Calculated properties

Ni2CoV3Si3 [No. 14] | r2SCAN | magnetic moment: 0.00 μB/atom
Cr4B [No. 124] | r2SCAN | magnetic moment: 0.00 μB/atom
InSrBaF7 [No. 62] | r2SCAN | magnetic moment: 0.00 μB/atom
In3AgCu2 [No. 166] | r2SCAN | magnetic moment: 0.00 μB/atom
germanium nitride (Ge3N4) [No. 74] | r2SCAN | magnetic moment: 0.00 μB/atom
Zn2Lu2O5 [No. 58] | r2SCAN | magnetic moment: 0.00 μB/atom
Au2Mn2Te [No. 63] | r2SCAN+rVV10 | magnetic moment: 0.00 μB/atom
RhSc3O6 [No. 206] | r2SCAN+rVV10 | magnetic moment: 0.00 μB/atom
W2MoN5 [Cm] | r2SCAN | magnetic moment: 0.00 μB/atom
Fe4Nb18O51 [C2/m] | r2SCAN | magnetic moment: 0.00 μB/atom
Co8Mn3HfSi4 [No. 221] | r2SCAN | magnetic moment: 1.06 μB/atom
Al3NTe3 [No. 8] | r2SCAN+rVV10 | magnetic moment: 0.00 μB/atom
GaFe3O6 [No. 33] | r2SCAN+U | magnetic moment: 0.00 μB/atom
Mn2GeSe5 [No. 20] | r2SCAN+rVV10 | magnetic moment: 0.00 μB/atom
Sn2Ga2Ti [No. 71] | r2SCAN | magnetic moment: 0.00 μB/atom
ZrLiNTe [No. 156] | r2SCAN+rVV10 | magnetic moment: 0.00 μB/atom
Pd5Te4 [No. 143] | r2SCAN+rVV10 | magnetic moment: 0.00 μB/atom
In3ScFe3MnO12 [No. 51] | r2SCAN+U+rVV10 | magnetic moment: 0.00 μB/atom
bixbyite titanium(III) oxide | r2SCAN+U | magnetic moment: 0.40 μB/atom
K3TlSc2S6 [C2/m] | HSE06 | magnetic moment: 0.00 μB/atom
Ni9Ge [No. 123] | r2SCAN (remark: the magnetic order is undecided) | magnetic moment: 0.51 μB/atom
AlScZn2S5 [No. 160] | optB86b-vdW | magnetic moment: 0.00 μB/atom
VCuO4 [No. 11] | r2SCAN+U | magnetic moment: 0.00 μB/atom
GaAgSiO5 [No. 1] | r2SCAN (remark: the magnetic order is undecided) | magnetic moment: 0.04 μB/atom